We ran RPBE//rev-vdW-DF2 on *Ta(NH2)F2 → *Ta(HF)(NH)F on ε-TaN(10-11) (N-terminated) and found that its activation barrier relative to the adsorbed reactant is 2.01 eV. When interstitial H atom in the vicinity of the a-ZrO2/a-SiO2 interface (z = 4.6 Å into a-ZrO2 (z = 0 at interface 1), nearest bonded atoms 1 O at q = +1 and 3 Zr at q = -1) is calculated with r2SCAN (remark: one site in one model; the H stays a proton, with its electrons on the stack's own atoms; its depth differs with its charge; the same calculation in HSE06 missed its lab check), the disproportionation energy U_eff for 2 D^q → D^(q+1) + D^(q−1), q = 0 is -4.08 eV. When (Mg, Si)-codoped w-GaN with Mg on 12.5% and Si on 12.5% of cation sites (zero stress, one Ga36Mg6Si6N48 special quasirandom structure (SQS), single-domain) is calculated with HSE06 (remark: not checked against measurements), the 33 component of the piezoelectric stress tensor e is 0.85 C/m², the 31 component of the piezoelectric stress tensor e is -0.42 C/m², the 15 component of the piezoelectric stress tensor e is -0.30 C/m² and the substrate-clamped piezoelectric coefficient (e31,f) is -0.64 C/m². We ran r2SCAN on polar orthorhombic (Pca21) ZrO2 (stress-free, uniform polarization reversal with the polar and spacer layers swapping roles) (remark: not checked against measurements) and found that its Ps along c (ΔP/2) is 51.7 μC cm⁻². When a B interstitial defect in 4H-SiC (No. 186) (net spin moment: 0 μB for charge +3, 1 μB for charge +2, metastable defect configuration for charge +2) is calculated with r2SCAN (remark: one vibration describes it poorly; such values missed their lab check), the Huang–Rhys factor for lattice relaxation after the charge-state change +2 → +3, evaluated in charge state +3 is 15, the ħΩ (charge +3, +3/+2 configuration coordinate) is 56 meV and the ħΩ (charge +2, +3/+2 configuration coordinate) is 52 meV. We ran binary-encounter-Bethe (BEB) theory on Hartree-Fock orbitals with an ωB97M-V threshold on gaseous Si(CH2tBu)(OMe)3 (name: trimethoxy(neopentyl)silane) (remark: not checked against measurements) and found that its rate coefficient for ionization by electron impact (Maxwell–Boltzmann distribution, k_BT_e = 2 eV) is 3.2e-16 m³/s, its rate coefficient for ionization by electron impact (Maxwell–Boltzmann distribution, k_BT_e = 3 eV) is 3.3e-15 m³/s, its rate coefficient for ionization by electron impact (Maxwell–Boltzmann distribution, k_BT_e = 5 eV) is 2.7e-14 m³/s and its rate coefficient for ionization by electron impact (Maxwell–Boltzmann distribution, k_BT_e = 10 eV) is 1.6e-13 m³/s. When the vapor-phase elimination of atomic H from SnH2(OH) to give SnH(OH) is calculated with CCSD(T)//ωB97X-D3(BJ) (remark: not checked against measurements), the bond dissociation energy at 0 K is 1.47 eV. When an isolated neutral Si–Pd atom pair (lowest-energy state found, ratio of the interatomic potential to the unscreened nuclear repulsion) is calculated with scalar-relativistic r2SCAN (remark: not checked against measurements), the screening function χ at an internuclear separation of 0.2 Å is 0.248, the screening function χ at an internuclear separation of 0.25 Å is 0.190, the screening function χ at an internuclear separation of 0.3 Å is 0.150, the screening function χ at an internuclear separation of 0.35 Å is 0.122, the screening function χ at an internuclear separation of 0.4 Å is 0.0990 and the screening function χ at an internuclear separation of 0.45 Å is 0.0797.